DFT results

Task: estimate the DFT-PBEsol result for neutral Nb on the Mo site (next to 6 Se) in a sheet of Mo4NbSSe9 (30-site supercell).
Answer: density of states within about 0.4 eV of the Fermi level 0.532 states/eV per atom